According to DFT (r2SCAN), ScFe4P2(001) surface in P4_2/mnm, no. 136 (8.8 Å film) has a net magnetic moment of 1.48 μB/atom.
According to HSE06+D3(BJ), neutral Br_i in AcBr2I in Cmcm, no. 63 (24-atom cell) has a calculated widest gap near the Fermi level of 1.984 eV and a calculated gap between filled and empty levels of 0.000 eV.